Calculated properties

layered hexagonal (held flat) ZnS with Cd on 33.3% of the cation sites, stress-free, one quasi-random Zn32Cd16S48 cell / r²SCAN (remark: not checked against measurements) / relative energy with respect to the wurtzite phase: 291.9 meV per formula unit
B3-type AlN with cation-site occupancies of 4.17% In and 4.17% Lu, no applied stress, one SQS realization with cell contents Al44In2Lu2N48 / r2SCAN+rVV10 (remark: not checked against measurements) / relative energy with respect to the wurtzite phase: 50.1 meV per formula unit
cubic rocksalt (B1) GaN with lithium and tantalum substituting 8.33% and 8.33% of the cations, respectively, no applied stress, one SQS realization with cell contents Ga40Li4Ta4N48 / r²SCAN (remark: the same calculation in r2SCAN+rVV10 missed its lab check) / relative energy with respect to the wurtzite phase: 588.5 meV per formula unit
B3-type GaN with cation-site occupancies of 16.7% Zn and 16.7% Sn, no applied stress, one SQS realization with cell contents Ga32Zn8Sn8N48 / r²SCAN (remark: not checked against measurements) / relative energy with respect to the wurtzite phase: -7.6 meV per formula unit